Calculated properties

O vacancy near the interface of amorphous Al2O3 on single-layer MoS2, 3-coordinated site (all Al) in amorphous Al2O3, 4.8 Å away from interface 2 | r2SCAN+rVV10 (remark: one site in one model; shallow levels aren't counted; a lower structure may be missing) | energetically favored charge state across the whole bandgap of monolayer (ML) MoS2 2 e